Calculated properties

At the G0W0@ωB97X-D3(BJ)//ωB97X-D3(BJ) level, gaseous LaH(vinyl)2 (name: hydridodivinyllanthanum) (remark: not checked against measurements) shows a binding energy of occupied level 1 (counted from the highest, with levels of like energy grouped) of 8.4 eV, a binding energy of occupied level 2 (counted from the highest, with levels of like energy grouped) of 8.9 eV, a binding energy of occupied level 3 (counted from the highest, with levels of like energy grouped) of 10.2 eV, a binding energy of occupied level 4 (counted from the highest, with levels of like energy grouped) of 13.5 eV, a binding energy of occupied level 5 (counted from the highest, with levels of like energy grouped) of 15.3 eV and a binding energy of occupied level 6 (counted from the highest, with levels of like energy grouped) of 18.4 eV. According to r2SCAN+rVV10, an α-In2Se3-type monolayer of Ga2Te3 (in a form with one fourfold metal, as in the polar form, but sheared, on its own relaxed lattice) (remark: not checked against measurements; the gap closes away from the polar form, so it's sensitive to the k-mesh; the polar form is unstable) has an energy relative to the polar form of -3.85 meV per 5-atom cell. According to binary-encounter-Bethe (BEB) theory on G0W0 levels//ωB97X-D3(BJ), gaseous B(iPr)3 (name: triisopropylborane) (remark: this method missed its lab check) has a peak total electron-impact ionization cross section of 29.4 Å². At the PBEsol on r2SCAN geometries level, Mo migration by the interstitial mechanism in ZrC in Fm-3m (remark: not checked against measurements) shows a migration barrier (in all three dimensions) of 0.68 eV and a solution energy at the highest saddle (against bulk Mo) of 9.37 eV. According to r2SCAN, substitutional C on the As site neighboring substitutional Si on the B site in c-boron monoarsenide (defect charge 0, point group C3v) has a mean distance from C to 3 B neighbours (for the defect's C, 64-site cell, one k-point) of 1.718 Å, a bond length Si-C (at the defect, 64-site cell, one k-point) of 1.906 Å and a net spin moment of 0 μB. According to rev-vdW-DF2//r2SCAN+rVV10, hexafluoroacetylacetone (enol) adsorbed on GaN(0001), with NH2 on three in four of the top Ga atoms and NH3 on the rest (adsorbed without dissociation, 0.95/nm²) (remark: not checked against measurements; the slab has an unscreened polarization field; at best metastable, as a reacted form is lower in r2SCAN+rVV10) has an adsorption energy (negative if bound) of -0.54 eV. At the r2SCAN+rVV10 level, the reaction Sb2(g) → Sb2* (adsorption of a growth species) on bare AlAs(110) (slab area 1.36 nm² per cell) (remark: not checked against measurements) shows an adsorption energy (negative if bound) of -1.98 eV. At the HSE06 on r2SCAN geometries level, beryllium interstitial in methylated silica glass (SiCOH) with two methyls per three silicon atoms (E_F = (E_VBM + E_CBM)/2) (remark: not checked against measurements; the glass is a bond-switching model; no lower charge was tried) shows a most stable charge state of 0.00 e. According to r2SCAN, Zr substitution for Hf at the (-111) twin boundary in m-HfO2 (charge 0, GB area of 1.32 nm² per solute atom) (remark: not checked against measurements) has a segregation energy from a substitutional site in bulk HfO2 (negative if bound) (most stable site) of -0.11 eV. At the ωB97X-D3(BJ) level, gaseous TeMe(NiPr2) (name: (diisopropylamido)(methyl)tellurium) shows a Hirshfeld charge on the Te atom of 0.15 e, a Hirshfeld charge on the methyl ligand of -0.03 e and a Hirshfeld charge on the diisopropylamido ligand of -0.11 e. According to HSE06, substitutional Nb on the Zr site in monoclinic zirconium oxide (charge -1, spin 1, about C1 symmetry, nucleus: Nb with 7 O at 2.11 to 2.28 Å, part of the defect and with the most spin) (remark: transition-metal guests' couplings missed their lab check; much of the isotropic part may be the PAW potential's error; the PAW potential put a test molecule's isotropic part far off; the orbital term is left out, and may be large) has a principal ⁹³Nb hyperfine value (smallest in size) of -202 MHz, a principal ⁹³Nb hyperfine value (middle in size) of -255 MHz, a principal ⁹³Nb hyperfine value (largest in size) of -299 MHz and a core-polarization part of the isotropic ⁹³Nb hyperfine coupling of -43.2 MHz. At the r2SCAN level, substitutional Ga on the Al site neighboring substitutional La on the Al site in alpha-aluminium oxide in No. 167 (lowest formation energy configuration for each q) (remark: its two charges lie on unlike sites or axes; not checked against measurements) shows a transition level above valence band (+1/0) of 0.31 eV, a pressure coefficient of the transition level's height above the valence band (+1/0) of 1 meV/GPa and a pressure coefficient of the transition level's depth below the conduction band (+1/0) of 48 meV/GPa.